Calculated properties

Pt(CH3)2(CO)2 adsorbed on Si-terminated PtSi(011) (axes b < a < c) precovered with 5.7 I per nm², 1.58 nm² cell | RPBE//rev-vdW-DF2 (remark: the same calculation in rev-vdW-DF2 missed its lab check on clean surfaces; the surface itself rearranges; it may split as it lands; it binds differently on the clean surface) | change in adsorption energy relative to the clean surface (positive = weaker binding): 0.48 eV
Rh(C2H4)2(acac) adsorbed on Rh(111) precovered with 15.9 Zn per nm², 1.57 nm² cell, acac: acetylacetonate | RPBE//rev-vdW-DF2 (remark: the same calculation in rev-vdW-DF2 missed its lab check on clean surfaces; it may split as it lands; it binds differently on the clean surface) | change in adsorption energy relative to the clean surface (positive = weaker binding): -0.01 eV
MoCp(CO)2(NO) adsorbed on Mo(321) precovered with 10.8 NH per nm², 1.67 nm² cell | RPBE//rev-vdW-DF2 (remark: the same calculation in rev-vdW-DF2 missed its lab check on clean surfaces; the surface itself rearranges; an adsorbed state may be short-lived; it may split as it lands; it binds differently on the clean surface) | change in adsorption energy relative to the clean surface (positive = weaker binding): 3.33 eV
SiH2I2 adsorbed on Si-terminated tetragonal MoSi2(112) precovered with 1.8 C6H6 per nm², 1.65 nm² cell | RPBE//rev-vdW-DF2 (remark: the same calculation in rev-vdW-DF2 missed its lab check on clean surfaces; the clean surface's cell may differ in width) | change in adsorption energy relative to the clean surface (positive = weaker binding): 0.25 eV
CH2CH2OH(ad) on an Ir(111) slab preloaded with 1.9 C5H4Et groups per nm², 1.61 nm² cell | RPBE//rev-vdW-DF2 (remark: the same calculation in rev-vdW-DF2 missed its lab check on clean surfaces; the clean surface's cell may differ in width) | change in adsorption energy relative to the clean surface (positive = weaker binding): 0.25 eV
SiH4 on the Si-terminated (10-12) surface of NbSi2 precovered with 6.5 Br/nm², 1.53 nm² cell | r²SCAN+rVV10//rev-vdW-DF2 (remark: the same calculation in rev-vdW-DF2 missed its lab check on clean surfaces; the surface itself rearranges; an adsorbed state may be short-lived; it binds differently on the clean surface) | change in adsorption energy relative to the clean surface (positive = weaker binding): 0.70 eV
Co(iPr-amd)2 adsorbed on Co/Si-terminated CoSi(100) precovered with 5.1 Cl per nm², 1.56 nm² cell, iPr-amd: N,N'-diisopropylacetamidinate | rev-vdW-DF2 (remark: this method missed its lab check on clean surfaces; includes a transfer of charge that depends on the cell, and is probably overstated; close to its periodic image, so may depend on the cell's size; it binds differently on the clean surface) | change in adsorption energy relative to the clean surface (positive = weaker binding): 2.63 eV
Ru(acac)2 adsorbed on Al-terminated RuAl(100) precovered with 7.4 Al per nm², 1.61 nm² cell, acac: acetylacetonate | RPBE//rev-vdW-DF2 (remark: the same calculation in rev-vdW-DF2 missed its lab check on clean surfaces; it binds differently on the clean surface) | change in adsorption energy relative to the clean surface (positive = weaker binding): 0.98 eV
Ni(cyclo[CCHCHCHCH]) adsorbed on Si-terminated NiSi2(111) precovered with 15.6 Ni per nm², 1.15 nm² cell | RPBE//rev-vdW-DF2 (remark: the same calculation in rev-vdW-DF2 missed its lab check on clean surfaces; an adsorbed state may be short-lived; it binds differently on the clean surface) | change in adsorption energy relative to the clean surface (positive = weaker binding): 0.76 eV
atomic I adsorbed on Ni/Si-terminated NiSi(111) precovered with 1.9 acac per nm², 1.54 nm² cell, acac: acetylacetonate | r²SCAN+rVV10//rev-vdW-DF2 (remark: the same calculation in rev-vdW-DF2 missed its lab check on clean surfaces; the clean surface's cell may differ in width) | change in adsorption energy relative to the clean surface (positive = weaker binding): -0.01 eV
adsorbed N2O on Ru(0001) with preadsorbed CH3 at 5.9 per nm², 1.02 nm² cell | r²SCAN+rVV10//rev-vdW-DF2 (remark: the same calculation in rev-vdW-DF2 missed its lab check on clean surfaces; an adsorbed state may be short-lived) | change in adsorption energy relative to the clean surface (positive = weaker binding): 0.28 eV
AlH3(N(CH3)3) adsorbed on Al/Sc-terminated Al3Sc(111) precovered with 2.5 (MeCp) per nm², 2.03 nm² cell | rev-vdW-DF2 (remark: this method missed its lab check on clean surfaces; the surface itself rearranges; the layer rearranges into a higher form than its reference, and a lower one may exist; it may split as it lands; an adsorbed state may be short-lived; may include a further rebuilding of the surface; the clean surface's cell may differ in width; it binds differently on the clean surface) | change in adsorption energy relative to the clean surface (positive = weaker binding): 0.63 eV
H2O on Si-precovered (14.4 Si/nm²) Ru/Si-terminated CsCl-type RuSi(110), 0.97 nm² cell | rev-vdW-DF2 (remark: this method missed its lab check on clean surfaces; it binds differently on the clean surface) | change in adsorption energy relative to the clean surface (positive = weaker binding): 0.24 eV
Cu(dmap)2 adsorbed on Al-terminated θ-CuAl2(001) precovered with 3.8 CH3 per nm², 1.83 nm² cell, dmap: 1-dimethylamino-2-propoxide | r²SCAN+rVV10//rev-vdW-DF2 (remark: the same calculation in rev-vdW-DF2 missed its lab check on clean surfaces; the surface itself rearranges; the layer rearranges into a higher form than its reference, and a lower one may exist; a pose with a barely broken bond is lower; an adsorbed state may be short-lived; a bond is so stretched that an adsorbate may be little more than its pieces; the search may have missed a lower arrangement of the layer; the clean surface was searched harder than the layer) | change in adsorption energy relative to the clean surface (positive = weaker binding): 0.17 eV
SiH2I2 on CH3-covered, Si-terminated TaSi2(10-12) (CH3 coverage 7.9 nm⁻²), 1.53 nm² cell | optB88-vdW//rev-vdW-DF2 (remark: the same calculation in rev-vdW-DF2 missed its lab check on clean surfaces; the surface itself rearranges; an adsorbed state may be short-lived; it may split as it lands; the layer has a lower arrangement that the search missed; it binds differently on the clean surface) | change in adsorption energy relative to the clean surface (positive = weaker binding): 0.60 eV
adsorbed SiH2I2 on the Ni-terminated δ-phase Ni2Si(100) slab (lattice parameters b < a < c) with a preadsorbed CH2CHCH2 coverage of 2.9 nm⁻², 1.05 nm² cell | r²SCAN+rVV10//rev-vdW-DF2 (remark: the same calculation in rev-vdW-DF2 missed its lab check on clean surfaces; the layer rearranges into a higher form than its reference, and a lower one may exist; it may split as it lands; an adsorbate has partly split; an adsorbed state may be short-lived) | change in adsorption energy relative to the clean surface (positive = weaker binding): 1.21 eV